Computed values

Within SCAN+rVV10, a neutral V_Ag center in CoAg3C6N6 (P-31m, #162) (32-atom cell) is found to have a net μ_spin per cell of 1 μB and a maximum site-projected spin moment of 0.279 μB. A Lu_Ti center in titanium(IV) oxide-II (Pbcn, #60) (1 in 16) was studied in DD-r²SCANH (remark: doubtful), where its net μ_spin per cell equals 0.500 μB and its maximum site-projected spin moment equals 0.102 μB. An Ir_Ge center in half-Heusler TiPtGe (F-43m, #216) (1 in 8) was studied in PBEsol+SOC (remark: doubtful: the moment doesn't fit the electron count, so bands are partly filled on this k-mesh), where its net μ_spin per cell equals 0.544 μB, its maximum site-projected spin moment equals 0.195 μB and its magnitude of the largest atomic orbital magnetic moment equals 0.080 μB. Within DFT (PBEsol), As substituting for S in Ag2MnGeS4 (I-4) (1 in 16) is found to have a net μ_spin per cell of 1 μB and a maximum site-projected spin moment of 3.973 μB. Within HSE06+D3(BJ), P substituting for Se (site 4 of 5) in Hf4ZrS5Se5 (P3m1) (1 in 15) (remark: doubtful) is found to have a net μ_spin per cell of 0.000 μB and a maximum site-projected spin moment of 0.000 μB. A neutral H interstitial in 2H-VSe2 (P63/mmc) (24-atom cell) was studied in N12 (remark: doubtful: the moment doesn't fit the electron count, so bands are partly filled on this k-mesh), where its net μ_spin per cell equals 3.521 μB and its maximum site-projected spin moment equals 0.725 μB. Within vdW-DF-cx, a Re_Ta center (site 1 of 2) in β-bismuth orthotantalate (1 in 4) is found to have a net μ_spin per cell of 2 μB and a maximum site-projected spin moment of 1.225 μB. Within optB86b-vdW, a N_O center (site 1 of 3) in MgLa2HfO6 (P21/c, #14) (1 in 24) is found to have a net μ_spin per cell of 1 μB and a maximum site-projected spin moment of 0.489 μB. As substituting for Se (site 2 of 6) in a sheet of ScBi2SbSe6 (1 in 24) was studied in DFT (PBEsol) (remark: doubtful), where its net μ_spin per cell equals 0.324 μB and its maximum site-projected spin moment equals 0.041 μB. Within DFT (r2SCAN), a Si_P center in CaTiP2O8 (C2/m, #12) (1 in 6) is found to have a net μ_spin per cell of 1 μB and a maximum site-projected spin moment of 0.592 μB. Within DFT (PBEsol), Pb substituting for Cd in CdHgTe2 (I-42d) (1 in 8) (remark: doubtful) is found to have a net μ_spin per cell of 0.236 μB and a maximum site-projected spin moment of 0.036 μB. Mo substituting for P in monazite-type BiPO4 (P21/c) (1 in 4) was studied in DFT (PBEsol), where its net μ_spin per cell equals 1 μB. A Bi_Ca center in CaMg3O4 (Cmmm, #65) (1 in 6) was studied in revTPSS, where its net μ_spin per cell equals 1 μB and its maximum site-projected spin moment equals 0.301 μB. Within hybrid DFT (HSE06), a neutral V_U center in U2O2Te (I4/mmm, #139) (25-atom cell) is found to have a net μ_spin per cell of 24 μB and a maximum site-projected spin moment of 1.983 μB. Zn substituting for Ga (next to 1 N) in Ga3AlNP3 (P3m1) (1 in 12) was studied in SCAN (remark: doubtful: the moment doesn't fit the electron count, so bands are partly filled on this k-mesh), where its net μ_spin per cell equals 0.562 μB and its maximum site-projected spin moment equals 0.074 μB. Within DFT (r2SCAN), a neutral O vacancy (site 1 of 5) in Ba2OsHO6 (Cm) (30-atom cell) (remark: not the ground state) is found to have a net μ_spin per cell of 3 μB and a maximum site-projected spin moment of 0.435 μB. Within DFT (PBEsol), a S_O center in Eu2OI2 (Ibam, #72) (1 in 6) is found to have a net μ_spin per cell of 84 μB and a maximum site-projected spin moment of 6.690 μB. A Ba_Cs center in CsCaAt3 (P63/mmc, #194) (1 in 6) was studied in DFT (PBEsol) (remark: doubtful), where its net μ_spin per cell equals 0.482 μB and its maximum site-projected spin moment equals 0.040 μB. Within vdW-DF-cx, a neutral V_Mn center in RbCuMnTe2 (Imm2, #44) (30-atom cell) is found to have a net μ_spin per cell of 3.003 μB and a maximum site-projected spin moment of 4.060 μB. Within DFT (PBEsol), Rh substituting for Sn in cubic BaSnO3 (Pm-3m) (1 in 8) is found to have a net μ_spin per cell of 1 μB and a maximum site-projected spin moment of 0.516 μB. Within r²SCAN+D3(BJ)-ATM, a Ge_Ga center in In3GaSb4 (P-4m2, #115) (1 in 4) (remark: doubtful) is found to have a net μ_spin per cell of 0.277 μB and a maximum site-projected spin moment of 0.040 μB. An In_Sn center (site 2 of 4) in Pb2Sn4Se5Te (P3m1, #156) (1 in 12) was studied in r²SCAN+rVV10 (remark: doubtful: the moment doesn't fit the electron count, so bands are partly filled on this k-mesh), where its net μ_spin per cell equals 0.755 μB and its maximum site-projected spin moment equals 0.163 μB. Within DFT (PBEsol), a neutral V_Al center in AlB3N4 (P-43m, #215) (64-atom cell) is found to have a net μ_spin per cell of 3 μB and a maximum site-projected spin moment of 0.449 μB. Within hybrid DFT (HSE06), Ni substituting for Pt in Ir2Pt (I4/mmm) (1 in 9) (remark: doubtful) is found to have a net μ_spin per cell of 4.009 μB. Sb substituting for Mg (4-fold site) in Mg2TiO4 (P4122) (1 in 8) was studied in mTASK, where its net μ_spin per cell equals 1 μB and its maximum site-projected spin moment equals 0.451 μB. Within SCAN, a Bi_Zn center in KLiZnO2 (C2/m, #12) (1 in 6) is found to have a net μ_spin per cell of 1 μB and a maximum site-projected spin moment of 0.417 μB. Within DFT (r2SCAN), a neutral O vacancy in UOF4 (R3m) (36-atom cell) is found to have a net μ_spin per cell of 0.000 μB and a maximum site-projected spin moment of 1.035 μB. Within hybrid DFT (HSE06), a neutral Ba vacancy in BaSr2S3 (P-3m1) (24-atom cell) (remark: doubtful) is found to have a net μ_spin per cell of 2 μB. A Hf_V center in high-pressure δ-divanadium pentoxide (25% Hf) was studied in TASK, where its net μ_spin per cell equals 1 μB and its maximum site-projected spin moment equals 0.478 μB. A neutral V_Cs center (10-fold site) in Cs4SSe (R-3m, #166) (24-atom cell) was studied in SCAN, where its net μ_spin per cell equals 1 μB and its maximum site-projected spin moment equals 0.094 μB. Within DFT (LDA), a neutral V_I center (5-fold site) in alpha-caesium tetraiodocadmate (28-atom cell) (remark: doubtful: the moment doesn't fit the electron count, so bands are partly filled on this k-mesh) is found to have a net μ_spin per cell of 0.750 μB and a maximum site-projected spin moment of 0.380 μB. Within PBEsol+D3(BJ), Si substituting for P in PH4I (P4/nmm) (1 in 8) (remark: doubtful: the moment doesn't fit the electron count, so bands are partly filled on this k-mesh) is found to have a net μ_spin per cell of 0.843 μB and a maximum site-projected spin moment of 0.088 μB.